Simulation summary

rev-vdW-DF2 on r2SCAN+rVV10 geometries predicts that one Ar atom in a-SiO_x with x = 1.5 (simulation cell: Si44O66) (remark: not checked against measurements; the glass is a bond-switching model; in some cells the top is approximate, as no saddle converged) has a barrier to permeation (highest point of the easiest path through the glass, relative to the free gas, median over 5 cells) of 1.31 eV and a barrier to diffusion (highest point of the easiest path through the glass, relative to the lowest site, median over 5 cells) of 1.50 eV.